When the InI⁺ + Br + 2e⁻ channel in electron ionization of gaseous InBrI is calculated with ωB97M-V//ωB97X-D3(BJ) (remark: not checked against measurements), the 0 K thermochemical limit for the reaction is 10.25 eV.

We ran ωB97M-V//ωB97X-D3(BJ) on the gas-phase ion-pair formation e⁻ + SbH2Et → SbHEt⁺ + H⁻ + e⁻ (remark: not checked against measurements) and found that its 0 K thermochemical limit for the reaction is 9.74 eV.

We ran B2GP-PLYP-D3(BJ)//ωB97X-D3(BJ) on the loss of O⁻ from IrO2F2 on gas-phase electron attachment to leave neutral IrOF2 (remark: not checked against measurements; spin-contaminated) and found that its 0 K thermochemical limit for the reaction is 1.74 eV.

When the gas-phase dissociative ionization e⁻ + TeMe(vinyl) → Te(vinyl)⁺ + CH3 + 2 e⁻ is calculated with ωB97M-V//ωB97X-D3(BJ) (remark: not checked against measurements), the 0 K thermochemical limit for the reaction is 10.47 eV.

When dissociative ionization of gaseous Ru(CO)3(NH3) to Ru(CO)2(NH3)⁺ + CO + 2e⁻ by electron impact is calculated with ωB97M-V//ωB97X-D3(BJ) (remark: not checked against measurements; far from the other functionals), the 0 K thermochemical limit for the reaction is 7.93 eV.

When the gas-phase dissociative ionization e⁻ + GeCl3(NMe2) → GeCl3 + NMe2⁺ + 2 e⁻ is calculated with ωB97M-V//ωB97X-D3(BJ) (remark: not checked against measurements; a ground state's spin is unsure; the ion is taken intact, though it has a lower isomer), the 0 K thermochemical limit for the reaction is 11.87 eV.

When the gas-phase reaction e + As(OH)2 → OH⁺ + As(OH) + 2e is calculated with CCSD(T)//ωB97X-D3(BJ) (remark: not checked against measurements), the 0 K thermochemical limit for the reaction is 16.44 eV.

We ran r²SCAN-D4//ωB97X-D3(BJ) on the gas-phase dissociative electron attachment e⁻ + C2F5I → CF2ICF2 + F⁻ (parent molecule: pentafluoroiodoethane) (remark: not checked against measurements) and found that its 0 K thermochemical limit for the reaction is 1.76 eV.